Simulation summary

1. P for Si in plane 1 (site 3, with 2 Ti, 1 Ge and 2 Si as neighbours) at a contact of amorphous Ti0.50(Si,Ge)0.50 on Si0.5Ge0.5, sample 16: a tunnelling model on r2SCAN (VASP, relaxed) common logarithm of the specific contact resistance ρ_c in Ω·cm² -8.82
2. substitutional Ga on Si site 1 (1 Ge and 3 Si neighbors) in layer 2 of the a-Ti0.62(Si,Ge)0.38/Si0.5Ge0.5 interface (sample 3): a tunnelling model on r2SCAN (VASP, relaxed) common logarithm of the specific contact resistance ρ_c in Ω·cm² -9.15
3. Se substituting for Si in atomic layer 1 of the interface between amorphous Ti0.50Si0.50 and Si (site 2, coordinated by 4 Ti and 3 Si, sample 14): a tunnelling model on HSE06 (our DFT code, unrelaxed) common logarithm of the specific contact resistance ρ_c in Ω·cm² -9.16
4. substitutional Sb on Si site 1 (2 Mo and 2 Si neighbors) in the film of the amorphous Mo0.33Si0.67/Si contact (sample 3): a tunnelling model on HSE06 + spin-orbit coupling common logarithm of the specific contact resistance ρ_c in Ω·cm² -8.60
5. S_Si at the a-Ti0.33Si0.67/Si contact (plane 2, site 1, 4 Si neighbours, sample 1): a tunnelling model on HSE06 + spin-orbit coupling common logarithm of the specific contact resistance ρ_c in Ω·cm² -9.30
6. In for Si in plane 1 (site 2, with 3 Co and 4 Si as neighbours) at a contact of amorphous Co0.50Si0.50 on Si, sample 1: a tunnelling model on HSE06 (VASP, unrelaxed) common logarithm of the specific contact resistance ρ_c in Ω·cm² -9.12
7. B_Si at the a-Co0.50Si0.50/Si contact (plane 3, site 1, 4 Si neighbours, sample 3): a tunnelling model on HSE06 + spin-orbit coupling common logarithm of the specific contact resistance ρ_c in Ω·cm² -9.29
8. substitutional P on Si site 11 (8 Ti and 1 Si neighbors) in the film of the amorphous Ti0.50Si0.50/Si contact (sample 14): a tunnelling model on HSE06 (our DFT code, unrelaxed) common logarithm of the specific contact resistance ρ_c in Ω·cm² -9.18
9. In_Si at the a-Ti0.50Si0.50/Si contact (plane 3, site 1, 4 Si neighbours, sample 11): a tunnelling model on r2SCAN (VASP, relaxed, spin orbit: False) common logarithm of the specific contact resistance ρ_c in Ω·cm² -9.02
10. B_Si at the a-Ti0.50Si0.50/Si contact (plane 3, site 2, 4 Si neighbours, sample 22): a tunnelling model on r2SCAN (VASP, relaxed) common logarithm of the specific contact resistance ρ_c in Ω·cm² -9.41
11. substitutional In on Si site 1 (2 Ge and 2 Si neighbors) in layer 3 of the a-Ti0.50(Si,Ge)0.50/Si0.5Ge0.5 interface (sample 3): a tunnelling model on r2SCAN (VASP, relaxed) common logarithm of the specific contact resistance ρ_c in Ω·cm² -9.08
12. Al-for-Ge substitution at plane 5, site 3 (3 Ge + 1 Si coordination) in a-Ti0.50(Si,Ge)0.50-on-Si0.5Ge0.5 contact sample 9: a tunnelling model on r2SCAN (VASP, relaxed, force limit: 0.01) common logarithm of the specific contact resistance ρ_c in Ω·cm² -9.43
13. B-for-Ge substitution at plane 4, site 3 (3 Ge + 1 Si coordination) in a-Ti0.50(Si,Ge)0.50-on-Si0.5Ge0.5 contact sample 3: a tunnelling model on HSE06 + spin-orbit coupling common logarithm of the specific contact resistance ρ_c in Ω·cm² -9.34
14. Sb_Si at the a-Ti0.50Si0.50/Si contact (plane 3, site 4, 4 Si neighbours, sample 14): a tunnelling model on HSE06 (VASP, unrelaxed) common logarithm of the specific contact resistance ρ_c in Ω·cm² -9.42
15. P substituting for Si in atomic layer 1 of the interface between amorphous Pt0.50Si0.50 and Si (site 1, coordinated by 2 Pt and 2 Si, sample 2): a tunnelling model on HSE06 + spin-orbit coupling common logarithm of the specific contact resistance ρ_c in Ω·cm² -8.55
16. Sn in a void of the film (site 1, with 1 Ti and 8 Si as neighbours) at a contact of amorphous Ti0.50Si0.50 on Si, sample 1: a tunnelling model on HSE06 + spin-orbit coupling common logarithm of the specific contact resistance ρ_c in Ω·cm² -9.25
17. Sb_Si at the a-Ni0.50Si0.50/Si contact (plane 1, site 1, 4 Si neighbours, sample 3): a tunnelling model on r2SCAN (VASP, relaxed) common logarithm of the specific contact resistance ρ_c in Ω·cm² -9.14
18. Ga substituting for Si in atomic layer 2 of the interface between amorphous Ti0.50Si0.50 and Si (site 4, coordinated by 2 Ti and 4 Si, sample 1): a tunnelling model on r2SCAN (VASP, relaxed) common logarithm of the specific contact resistance ρ_c in Ω·cm² -8.63
19. As substituting for Si in atomic layer 1 (site 1, coordinated by 3 Ti, 2 Ge and 1 Si) in sample 3 of an amorphous Ti0.62(Si,Ge)0.38 contact on Si0.5Ge0.5: a tunnelling model on r2SCAN (VASP, relaxed) common logarithm of the specific contact resistance ρ_c in Ω·cm² -9.06
20. Sb_Si at the a-Co0.50Si0.50/Si contact (plane 2, site 1, 4 Si neighbours, sample 4): a tunnelling model on r2SCAN (VASP, relaxed) common logarithm of the specific contact resistance ρ_c in Ω·cm² -9.31
21. P replacing Si in the amorphous layer at the Ni0.50Si0.50/Si interface (site 4, 6-fold Ni coordination, sample 2): a tunnelling model on r2SCAN (VASP, relaxed, force limit: 0.01) common logarithm of the specific contact resistance ρ_c in Ω·cm² -9.13
22. Al_Si at the a-Ti0.50Si0.50/Si contact (plane 4, site 4, 4 Si neighbours, sample 9): a tunnelling model on r2SCAN (our DFT code, on VASP's structure) common logarithm of the specific contact resistance ρ_c in Ω·cm² -9.21
23. a-Ti0.50(Si,Ge)0.50/Si0.5Ge0.5 interface with C replacing Ge at site 1 of the amorphous film (3 Ti and 3 Ge neighbours, sample 2): a tunnelling model on HSE06 + spin-orbit coupling common logarithm of the specific contact resistance ρ_c in Ω·cm² -8.87
24. Sn for Si in plane 4 (site 1, with 4 Si as neighbours) at a contact of amorphous Mo0.33Si0.67 on Si, sample 3: a tunnelling model on HSE06 + spin-orbit coupling common logarithm of the specific contact resistance ρ_c in Ω·cm² -8.62